La3LuO6 [R-3], N substituting for O (site 1 of 2), 1 in 24 by SCAN+rVV10 → net magnetic moment of the simulation cell (spin only) 1 Bohr magnetons, maximum site-projected spin moment 0.557 Bohr magnetons
tetragonal Lu₂MnSe₄ [I4₁/amd], zirconium atom occupying a lutetium lattice site, 1 out of 8 by DFT-PBEsol (remark: doubtful: the moment doesn't fit the electron count, so bands are partly filled on this k-mesh) → net magnetic moment of the simulation cell (spin only) 19.22 Bohr magnetons, maximum site-projected spin moment 4.204 Bohr magnetons
rhombohedral BiFeO₃ [R3c], gold atom occupying an iron lattice site, 1 out of 8 by r²SCAN+rVV10 → net magnetic moment of the simulation cell (spin only) 3 Bohr magnetons, maximum site-projected spin moment 3.877 Bohr magnetons
cubic MgO₂, bismuth atom occupying a magnesium lattice site, 1 out of 16 by optB88-vdW → net magnetic moment of the simulation cell (spin only) 0.998 Bohr magnetons, maximum site-projected spin moment 0.388 Bohr magnetons
CdI2-type NiO₂, bromine atom occupying an oxygen lattice site, dopant: Br, 5.56% by r²SCAN+D3(BJ) → net magnetic moment of the simulation cell (spin only) 1 Bohr magnetons, maximum site-projected spin moment 0.290 Bohr magnetons
tetragonal LuSi₂NbO₈ [I-4], aluminum atom occupying a silicon lattice site (site 2 of 2), 1 out of 8 by DFT-PBEsol (remark: doubtful: the moment doesn't fit the electron count, so bands are partly filled on this k-mesh) → net magnetic moment of the simulation cell (spin only) 0.834 Bohr magnetons, maximum site-projected spin moment 0.059 Bohr magnetons
rock-salt ScN [Fm-3m], Ru substituting for Sc, 1 in 16 by r²SCAN+D3(BJ) → net magnetic moment of the simulation cell (spin only) 1 Bohr magnetons, maximum site-projected spin moment 0.613 Bohr magnetons
cubic La2O3 [Ia-3], Sr substituting for La (site 1 of 2), 1 in 16 by DFT (LDA) (remark: doubtful) → net magnetic moment of the simulation cell (spin only) 0.215 Bohr magnetons, maximum site-projected spin moment 0.019 Bohr magnetons
orthorhombic ZnSiN2 [Pna21], V substituting for Si, 1 in 8 by DFT-PBEsol → net magnetic moment of the simulation cell (spin only) 1 Bohr magnetons, maximum site-projected spin moment 0.764 Bohr magnetons
low cristobalite (SiO₂), iridium atom occupying a silicon lattice site, 1 out of 8 by DFT (r2SCAN) → net magnetic moment of the simulation cell (spin only) 3 Bohr magnetons, maximum site-projected spin moment 1.453 Bohr magnetons
tetragonal SrTiO₃ [I4/mcm], barium atom occupying a titanium lattice site, 1 out of 8 by optB88-vdW → net magnetic moment of the simulation cell (spin only) 1.997 Bohr magnetons, maximum site-projected spin moment 0.269 Bohr magnetons
tetragonal Li₂MgTiO₄ [I-4m2], neutral missing oxygen atom (6-fold site), 40 atoms/cell by DFT-PBEsol (remark: doubtful: the moment doesn't fit the electron count, so bands are partly filled on this k-mesh) → net magnetic moment of the simulation cell (spin only) 1.111 Bohr magnetons, maximum site-projected spin moment 0.096 Bohr magnetons